With TASK, we obtain for a normally bonded Si-Si pair near the interface between SiO2 and the (001) face of Si0.5Ge0.5 constrained to the Si in-plane lattice parameter (1.6 Å into the Si0.5Ge0.5 from interface 1) (remark: one site in one model; one charge is only metastable; the same calculation in HSE06 missed its lab check) a defect transition level (+1/0) above EV of Si0.5Ge0.5 of -1.94 eV.